DFT results

## shandite-type Pb2Rh3S2, -1.6% biaxial strain in the (0001) plane
PET-OMAD-S (machine-learned potential) results
atomic volume: 18.1 Å3/atom

## SnNi4U [F-43m, cubic]
optB88-vdW results
remark: doubtful
atomic volume: 14.6 Å3/atom

## zinc-blende cadmium selenide, +1.6% biaxial strain in the (110) plane
evGW0@r²SCAN results
theoretical band gap: 1.50 eV
measured: unstrained CdSe (zincblende, F-43m): band gap 1.7 eV (300 K)

## Zn2Cd3STe4 [R3m, rhombohedral]
MS1 results
theoretical E_g^dir: 0.419 eV

## HfSSe [P63mc]
MS0 results
theoretical band gap: 1.06 eV

## La2Rh4FeSb3 [P-4m2]
PBEsol+DMFT results
highest long-lived on-site d-electron moment in the paramagnetic (PM) phase: 2.714 μB
instantaneous d-shell moment (maximum over sites): 2.877 μB

## CoAgPtNiAl4 [Pmmm]
rMS-RPBEl results
remark: doubtful: it includes the strain energy of another functional's geometry
E_form: -0.60 eV per atom

## Cs2NaNbOH5 [I4mm]
SevenNet-0 (machine-learned potential) results
K_0: 12 GPa